Computed values

formula & system & method & remark & result \\
\hline
cobalt–germanium neutral-atom pair in isolation & lowest-energy state found, separate α and β spatial orbitals & scalar-relativistic r²SCAN & - & 2M_S at R = 0.6 Å 1; 2M_S at R = 0.7 Å 3; 2M_S at R = 0.8 Å 3; 2M_S at R = 0.9 Å 3; 2M_S at R = 1 Å 3; 2M_S at R = 1.1 Å 1 \\
palladium–tantalum neutral-atom pair in isolation & lowest-energy state found, separate α and β spatial orbitals & scalar-relativistic r²SCAN & - & 2M_S at R = 1 Å 3; 2M_S at R = 1.1 Å 3; 2M_S at R = 1.2 Å 3; 2M_S at R = 1.3 Å 3; 2M_S at R = 1.4 Å 3; 2M_S at R = 1.5 Å 3 \\
rubidium–molybdenum neutral-atom pair in isolation & lowest-energy state found, separate α and β spatial orbitals & scalar-relativistic ωB97M-V & unlike r2SCAN's & 2M_S at R = 1 Å 1; 2M_S at R = 1.2 Å 1; 2M_S at R = 2 Å 3 \\
antimony–lanthanum neutral-atom pair in isolation & lowest-energy state found, separate α and β spatial orbitals & scalar-relativistic r²SCAN & - & 2M_S at R = 0.35 Å 2; 2M_S at R = 0.4 Å 2; 2M_S at R = 0.45 Å 2; 2M_S at R = 0.5 Å 2; 2M_S at R = 0.6 Å 2; 2M_S at R = 0.7 Å 0.00 \\
iron–rhodium neutral-atom pair in isolation & lowest-energy state found, separate α and β spatial orbitals & scalar-relativistic r²SCAN & - & 2M_S at R = 0.25 Å 3; 2M_S at R = 0.3 Å 1; 2M_S at R = 0.35 Å 3; 2M_S at R = 0.4 Å 3; 2M_S at R = 0.45 Å 3; 2M_S at R = 0.5 Å 3 \\
an isolated pair of neutral Rb and Re atoms & lowest electronic state found, spin-unrestricted & scalar-relativistic MP2 & less sure, as one determinant describes the pair poorly; unlike r2SCAN's & 2M_S at R = 2.8 Å 6; 2M_S at R = 3 Å 6 \\
lithium–yttrium neutral-atom pair in isolation & lowest-energy state found, separate α and β spatial orbitals & scalar-relativistic CCSD(T) & unlike r2SCAN's & 2M_S at R = 0.4 Å 2 \\
an isolated pair of neutral Ne and Sr atoms & lowest electronic state found, spin-unrestricted & scalar-relativistic MP2 & unlike r2SCAN's & 2M_S at R = 0.3 Å 2; 2M_S at R = 0.35 Å 2; 2M_S at R = 0.4 Å 2; 2M_S at R = 0.45 Å 2; 2M_S at R = 0.5 Å 2; 2M_S at R = 0.6 Å 2 \\
an isolated pair of neutral Ca and Sb atoms & lowest electronic state found, spin-unrestricted & scalar-relativistic r²SCAN & - & 2M_S at R = 1.3 Å 1; 2M_S at R = 1.4 Å 1; 2M_S at R = 1.5 Å 1; 2M_S at R = 1.6 Å 1; 2M_S at R = 1.8 Å 1; 2M_S at R = 2 Å 1 \\
isolated neutral Kr–Kr atom pair & lowest-energy state found, separate α and β spatial orbitals & scalar-relativistic MP2 & unlike r2SCAN's & 2M_S at R = 1.2 Å 0.00 \\
scandium–tantalum neutral-atom pair in isolation & lowest-energy state found, separate α and β spatial orbitals & scalar-relativistic MP2 & unlike r2SCAN's & 2M_S at R = 1.3 Å 2; 2M_S at R = 1.4 Å 2; 2M_S at R = 1.5 Å 2; 2M_S at R = 1.8 Å 0.00; 2M_S at R = 2.2 Å 6 \\
sulfur–calcium neutral-atom pair in isolation & lowest-energy state found, separate α and β spatial orbitals & scalar-relativistic ωB97M-V & unlike r2SCAN's & 2M_S at R = 0.7 Å 2; 2M_S at R = 1.1 Å 0.00; 2M_S at R = 1.3 Å 0.00 \\
an isolated pair of neutral Zr and Os atoms & lowest electronic state found, spin-unrestricted & scalar-relativistic r²SCAN & - & 2M_S at R = 0.35 Å 0.00; 2M_S at R = 0.4 Å 2; 2M_S at R = 0.45 Å 2; 2M_S at R = 0.5 Å 2; 2M_S at R = 0.6 Å 2; 2M_S at R = 0.7 Å 2 \\
isolated neutral Ga–Ga atom pair & lowest-energy state found, separate α and β spatial orbitals & scalar-relativistic Hartree-Fock & unlike r2SCAN's & 2M_S at R = 0.5 Å 2; 2M_S at R = 0.8 Å 2 \\
barium–lanthanum neutral-atom pair in isolation & lowest-energy state found, separate α and β spatial orbitals & scalar-relativistic PBE0 & unlike r2SCAN's & 2M_S at R = 0.7 Å 3; 2M_S at R = 2.4 Å 1; 2M_S at R = 2.6 Å 1; 2M_S at R = 2.8 Å 3 \\
iodine–tungsten neutral-atom pair in isolation & lowest-energy state found, separate α and β spatial orbitals & scalar-relativistic PBE0 & unlike r2SCAN's & 2M_S at R = 0.5 Å 3; 2M_S at R = 1.8 Å 3 \\